Calculated properties

formula, space group, system, method, remark, result
GaAlSb2, P-4m2, "Zn on Al's site, an ordered alloy, with the pure elements as reservoirs", HSE06, not checked against measurements, defect formation energy E^f for a mid-gap Fermi level 0.31 eV; stable charge state q at midgap E_F -1 e; E_form at the VBM (q = -1) 0.86 eV
c-BN, -, "K(B) center, each chemical potential set to the energy per atom of the pure element", r2SCAN with HSE06 band edges + a polaron self-interaction correction, not converged with the cell's size; not checked against measurements, defect formation energy E^f for a mid-gap Fermi level 16.42 eV; stable charge state q at midgap E_F -1 e
cubic InAl₃P₄, "P4̄3m, no. 215", "Naᵢ center, chemically ordered alloy, elemental reservoirs (Δμ_i = 0 for all species)", r2SCAN with HSE06 band edges, a lower state may be missing; not checked against measurements, defect formation energy E^f for a mid-gap Fermi level 0.80 eV; stable charge state q at midgap E_F 1 e
triclinic Ge₄Se₃S, "P1̄, no. 2", "Na(Ge) center, ordered alloy phase, 2i site with 1 S and 2 Se in the first coordination shell, ⟨d⟩ = 2.53 Å, atoms exchanged with pure-element reservoirs", r2SCAN+rVV10 with HSE06 band edges, not checked against measurements, defect formation energy E^f for a mid-gap Fermi level -1.84 eV; stable charge state q at midgap E_F -1 e
cubic Ga₃AlP₄, "P4̄3m, no. 215", "Re(Ga) center, ordered phase of the alloy, optimal growth conditions for incorporation, chemical potentials of -0.13 eV (Re) and -0.39 eV (Ga) relative to their elemental references", r2SCAN with HSE06 band edges, not checked against measurements, defect formation energy E^f for a mid-gap Fermi level 2.43 eV
galena (PbS), Fm-3m, "Er on Pb's site, with the pure elements as reservoirs", r2SCAN+rVV10 with HSE06 band edges, the guest's 4f shell is frozen; not checked against measurements, defect formation energy E^f for a mid-gap Fermi level -4.14 eV; stable charge state q at midgap E_F 1 e
trigonal Te, P3121, "interstitial Cu, with the pure elements as reservoirs", HSE06, an unsure finite-size correction; a lower state may be missing; not checked against measurements, defect formation energy E^f for a mid-gap Fermi level 0.49 eV; E_form at the VBM (q = +1) 0.18 eV
triclinic Ge₄SeS₃, "P1̄, no. 2", "Rh(Ge) center, ordered alloy phase, 2i site with 2 S and 1 Se in the first coordination shell, ⟨d⟩ = 2.48 Å, atoms exchanged with pure-element reservoirs", r2SCAN+rVV10 with HSE06 band edges, a lower state may be missing; not checked against measurements, defect formation energy E^f for a mid-gap Fermi level 0.36 eV; stable charge state q at midgap E_F -1 e
Al7BN8, Cm, "Bi on Al's site, an ordered alloy, on the 4b site with 4 N neighbours at a mean 1.88 Å, with the pure elements as reservoirs", HSE06, not checked against measurements, defect formation energy E^f for a mid-gap Fermi level 7.15 eV; stable charge state q at midgap E_F 0.00 e; E_form at the VBM (q = +2) 3.44 eV; E_form at the VBM (q = +1) 5.16 eV; E_form at the VBM (q = 0) 7.15 eV; E_form at the VBM (q = -1) 11.53 eV
Ga7AlAs8, F-43m, "Ag on Ga's site, an ordered alloy, on the 24g site with 4 As neighbours at a mean 2.46 Å, with the pure elements as reservoirs", rev-vdW-DF2 with HSE06 band edges, not checked against measurements, defect formation energy E^f for a mid-gap Fermi level 2.18 eV; stable charge state q at midgap E_F -2 e
cubic Sc2O3, Ia-3, "Ru on Sc's site, on the 8a site with 6 O neighbours at a mean 2.12 Å, with the pure elements as reservoirs", rev-vdW-DF2 with HSE06 band edges, not checked against measurements, defect formation energy E^f for a mid-gap Fermi level 7.87 eV; stable charge state q at midgap E_F 0.00 e
cubic MgZn₇Se₈, "F4̄3m, no. 216", "Al(Zn) center, ordered alloy, Wyckoff 24g, coordinated by 4 Se at an average 2.46 Å, chemical potentials set to the elemental phases (all Δμ = 0)", rev-vdW-DF2 with HSE06 band edges, not checked against measurements, defect formation energy E^f for a mid-gap Fermi level -0.43 eV; stable charge state q at midgap E_F 1 e